{"compound": "LaPdGeN (100)", "space_group": "P4/nmm, no. 129", "system": "thickness t = 7.9 Å", "method": "r2SCAN+SOC", "density of states N(E) averaged over approximately E_F ± 0.2 eV [states/eV per atom]": 0.477}
{"compound": "zirconium tin oxide ZrSnO4", "space_group": "C2/c, no. 15", "system": "(001)-oriented surface, thickness t = 5.7 Å", "method": "HISS", "theoretical E_g (direct) [eV]": 4.537}
{"compound": "Li2TlAsI6", "space_group": "R-3, no. 148", "method": "PET-MAD-S 1.6 (machine-learned potential)", "elastic stiffness coefficient c44 [GPa]": 8.70, "Poisson's ratio (Voigt–Reuss–Hill average)": 0.195, "polycrystalline longitudinal elastic wave velocity v_l [km/s]": 2.432, "transverse acoustic velocity v_T in polycrystalline form [km/s]": 1.497, "Debye temperature from elastic constants [K]": 145.2}
{"compound": "beryllium mercury sulfide BeHgS2", "space_group": "R3m, no. 160", "method": "r2SCAN+D4", "cell volume per atom [Å^3/atom]": 19}
{"compound": "nickel zinc arsenide NiZnAs", "space_group": "F-43m, no. 216", "system": "Mg_Zn, 1 of 8 replaced", "method": "GGA-PBEsol", "density of states N(E) averaged over approximately E_F ± 0.4 eV [states/eV per atom]": 0.433}
{"compound": "intermetallic Co4Pd8NiPt3", "space_group": "R3m, no. 160", "method": "GGA-PBEsol", "crystal density [g/cm3]": 13.28, "mean NN distance [Å]": 2.575, "cell parameter a [Å]": 5.374, "c-axis lattice parameter [Å]": 25.97, "avg. distance from Ni to its 12 NNs [Å]": 2.649, "avg. distance from Pt to its 12 NNs [Å]": 2.676}
{"compound": "intermetallic Ta3WMo2", "space_group": "Cmmm, no. 65", "method": "PET-OMAD-S (machine-learned potential)", "remark": "without LO-TO splitting", "highest-frequency Γ mode without LO–TO splitting [cm-1]": 221}
{"compound": "Ta2O5 (tantalum pentoxide)", "space_group": "Pmmn, no. 59", "system": "vanadium substitutional on Ta, with 6.25% vanadium", "method": "HSE", "cell parameter a [Å]": 3.820, "unit-cell parameter b [Å]": 12.92, "c-axis lattice parameter [Å]": 3.875, "mean distance between the dopant and its 6 nearest neighbours [Å]": 1.917, "per-atom volume change ΔV/V_0 [%]": -0.777}
{"compound": "Ti4GeC2Bi", "space_group": "P-6m2, no. 187", "system": "neutral Ti_Bi, 32-atom supercell", "method": "LDA (VWN)", "density of states N(E) averaged over approximately E_F ± 0.4 eV [states/eV per atom]": 0.636}
{"compound": "Zr5MoRh4", "space_group": "P4/mmm", "system": "(110) surface, 9.3 Å film", "method": "PET-OMat-S (machine-learned potential)", "specific surface energy [J/m^2]": 1.5}
{"compound": "intermetallic SrCaPb", "space_group": "Pnma, no. 62", "system": "In_Pb, 1 of 8 replaced", "method": "HSE", "remark": "doubtful: it includes the strain energy of another functional's geometry", "ΔE_sub [eV]": 1.1}
{"compound": "intermetallic NbIr", "system": "thin film exposing the (001) face, thickness ~10 Å, Hf replacing the outermost Nb atoms", "method": "HSE", "theoretical band gap [eV]": 0.0}